Computed values

Compound	Case	Theory	Remark	ΔEB(O 1s, initial state) with respect to the pristine-film O average [eV]	Initial-state chemical shift of the O 1s XPS binding energy from the same atom's defect-free value [eV]
a-InGaZnO4 model prepared by cooling at 270 K/ps	O atom (bonded to 1 In, 2 Ga and 1 Zn; to 1 In, 1 Ga and 1 Zn without the defect; 2.67 Å from the defect) at an O vacancy holding one H (charge +1; as H on metal; the missing O was bonded to 1 In and 2 Zn; nearest metals Zn at 1.8 Å, In at 2.2 Å, Zn at 2.3 Å, In at 2.8 Å and Ga at 3.1 Å)	DFT-r2SCAN	not checked against measurements; a learned potential made the glass; includes a lasting rearrangement of the glass; without the cell's charged background, about 0.2 eV higher per unit of positive charge; with the core hole its sign may differ	0.18	-0.04